Computed values

At the GGA-PBEsol level, cubic La3ScP4 in No. 221 (remark: doubtful: the cell and its end members may not have kept one structure) shows an energy of mixing ΔE_mix (reference states: LaP and ScP, both in space group Fm-3m) of 124.0 meV/atom.